Simulation summary

We ran PBEsol on BaSrHf2O6 (space group Pmm2) (+3% biaxial strain in the (100) plane, other dimensions held) and found that its effective mass of electrons is 0.77 m_0.